At the DFT-HSE06 level, the Al<sub>Hf</sub>-V<sub>O</sub> complex in HfO<sub>2</sub> (hafnia) (Pca2<sub>1</sub>, orthorhombic) shows a (+2/+1) double donor level above the valence band of 0.64 eV, a (+2/+1) double donor level below the conduction band of 5.44 eV, a (+1/0) donor level above the valence band of 4.12 eV, a (+1/0) donor level below the conduction band of 1.96 eV, a (0/−1) acceptor level above the valence band of 4.42 eV and a (0/−1) acceptor level below the conduction band of 1.66 eV.